Simulation summary

Q: What does AM05 give for monoclinic ZrO2 (space group P21/c) (remark: doubtful)?
A: The orientationally averaged effective hole mass (harmonic average) is 2.551 m0.

Task: estimate the PBE+D3(BJ) result for AlB3N3P (space group Pmm2) (at 1.5 GPa) (remark: doubtful).
Answer: orientationally averaged effective hole mass (harmonic average) 0.455 m0

Q: What does DFT-PBEsol give for InGaAlAs3 (space group Pmm2)?
A: The orientationally averaged effective hole mass (harmonic average) is 0.093 m0.

Task: estimate the DFT (LDA) result for MgCdZn2O4 (space group Pm) (+0.8% biaxial strain in the (001) plane).
Answer: orientationally averaged effective hole mass (harmonic average) 0.423 m0

Task: estimate the DFT-PBEsol result for ScIn3O6 (space group P-3m1) (remark: doubtful).
Answer: orientationally averaged effective hole mass (harmonic average) 2.275 m0

Task: estimate the DFT-r2SCAN result for an ultrathin sheet of Al2SeS (-2% biaxial strain in its plane).
Answer: orientationally averaged effective hole mass (harmonic average) 2.423 m0, strain energy Es 8.473 meV/atom and average in-plane stress (tensile positive) -2.399 N/m

Task: estimate the DFT-PBE result for B4SbP3 (space group P-43m) (+2% biaxial strain in the (110) plane).
Answer: orientationally averaged effective hole mass (harmonic average) 0.300 m0, strain energy Es 11.30 meV/atom and avg. in-plane stress (+ = tension) 6.708 GPa

Task: estimate the DFT (LDA) result for Ge2SSe (space group Pmn21).
Answer: orientationally averaged effective hole mass (harmonic average) 0.244 m0

Q: What does rev-vdW-DF2 give for InAlSeTe (space group P3m1) (+1.6% biaxial strain in the (0001) plane, other dimensions held)?
A: The orientationally averaged effective hole mass (harmonic average) is 0.288 m0, the strain energy Es is 3.766 meV/atom and the avg. in-plane stress (+ = tension) is 1.222 GPa.

Task: estimate the DFT-r2SCAN result for YAlSi2O7 (space group C2) (remark: doubtful).
Answer: orientationally averaged effective hole mass (harmonic average) 2.522 m0

Task: estimate the PBE+U result for Ba3SnTi2O9 (space group Amm2) (remark: doubtful).
Answer: orientationally averaged effective hole mass (harmonic average) 1.159 m0

Task: estimate the PBE+D3(BJ) result for Sn2GeSiO8 (space group Pm).
Answer: orientationally averaged effective hole mass (harmonic average) 1.771 m0

Q: What does DFT-PBEsol give for Zr4S7Se (space group P3m1) (remark: doubtful: the gap is so narrow that the bands may be inverted)?
A: The orientationally averaged effective hole mass (harmonic average) is 0.291 m0.

Task: estimate the DFT-PBEsol result for an ultrathin sheet of WMoS4.
Answer: orientationally averaged effective hole mass (harmonic average) 0.480 m0

Q: What does rSCAN give for ZrSiC2 (space group R3m)?
A: The orientationally averaged effective hole mass (harmonic average) is 0.777 m0.

Q: What does DFT-PBE give for GaAl4Sb5 (space group Cm)?
A: The orientationally averaged effective hole mass (harmonic average) is 0.131 m0.

Task: estimate the DFT-r2SCAN result for In4P3As (space group Cm) (+0.5% biaxial strain in the (001) plane).
Answer: orientationally averaged effective hole mass (harmonic average) 0.165 m0, strain energy Es 0.442 meV/atom and avg. in-plane stress (+ = tension) 0.555 GPa

Q: What does DFT-PBE give for inverse spinel magnesium gallium oxide (space group Imma) (remark: doubtful)?
A: The orientationally averaged effective hole mass (harmonic average) is 0.839 m0.

Q: What does DFT-r2SCAN give for In2VPO8 (space group Amm2) (+3.6% biaxial strain in the (001) plane, other dimensions held) (remark: doubtful)?
A: The orientationally averaged effective hole mass (harmonic average) is 1.784 m0.

Task: estimate the DFT-PBEsol result for La3YO6 (space group P3m1) (+1% biaxial strain in the (0001) plane) (remark: doubtful).
Answer: orientationally averaged effective hole mass (harmonic average) 3.106 m0

Q: What does r²SCAN+D3(BJ) give for Al8Te4Se3S (space group P3m1) (-1.2% biaxial strain in the (0001) plane)?
A: The orientationally averaged effective hole mass (harmonic average) is 0.375 m0, the strain energy Es is 2.783 meV/atom and the avg. in-plane stress (+ = tension) is -1.355 GPa.

Q: What does DFT-PBE give for Li2CaTa2O7 (space group I4/mmm) (on the lattice of Li2SrTa2O7)?
A: The orientationally averaged effective hole mass (harmonic average) is 1.600 m0.

Task: estimate the DFT-r2SCAN result for Ga3PAs2 (space group Cc) (+2.25% biaxial strain in the (010) plane).
Answer: orientationally averaged effective hole mass (harmonic average) 0.143 m0, strain energy Es 11.17 meV/atom and avg. in-plane stress (+ = tension) 3.629 GPa

Task: estimate the DFT-PBEsol result for PbSi4C5 (space group I-4).
Answer: orientationally averaged effective hole mass (harmonic average) 0.489 m0, isotropic shear modulus μ (Hill approximation) 152.1 GPa, Young's modulus (Voigt–Reuss–Hill average) 361.7 GPa, elastic constant C11 365.9 GPa and elastic constant C12 91.31 GPa

Q: What does DFT (LDA) give for GaAlO3 (space group R3c) (-1% biaxial strain in the (0001) plane)?
A: The orientationally averaged effective hole mass (harmonic average) is 1.425 m0 and the avg. in-plane stress (+ = tension) is -5.631 GPa.

Task: estimate the DFT-PBEsol result for Ga3AlO6 (space group Cm) (+2% uniaxial strain along [010]) (remark: doubtful).
Answer: orientationally averaged effective hole mass (harmonic average) 4.591 m0

Task: estimate the DFT-PBE result for WMoO6 (space group Pmm2) (+1% biaxial strain in the (010) plane) (remark: doubtful: the gap is so narrow that the bands may be inverted).
Answer: orientationally averaged effective hole mass (harmonic average) 1.714 m0

Task: estimate the DFT (LDA) result for GeSi2O6 (space group C2) (remark: doubtful).
Answer: orientationally averaged effective hole mass (harmonic average) 3.147 m0

Task: estimate the DFT-r2SCAN result for Li7Mn4RhO12 (space group C2).
Answer: orientationally averaged effective hole mass (harmonic average) 3.410 m0 and largest local magnetic moment (spin contribution) 3.650 Bohr magnetons

Q: What does PBE+D3 give for InGaP2 (space group Cm) (at 0.5 GPa)?
A: The orientationally averaged effective hole mass (harmonic average) is 0.169 m0.

Task: estimate the DFT-PBEsol result for TaNb2AsO10 (space group Pm) (-1% uniaxial strain along [010]) (remark: doubtful: the gap is so narrow that the bands may be inverted).
Answer: orientationally averaged effective hole mass (harmonic average) 1.853 m0

Q: What does DFT-r2SCAN give for Ga2AlP3 (space group I-4m2) (on the lattice of Ga2AlAs3)?
A: The orientationally averaged effective hole mass (harmonic average) is 0.233 m0, the isotropic shear modulus μ (Hill approximation) is 49.10 GPa, the Young's modulus (Voigt–Reuss–Hill average) is 112.0 GPa, the elastic constant C11 is 123.3 GPa and the elastic constant C12 is 5.72 GPa.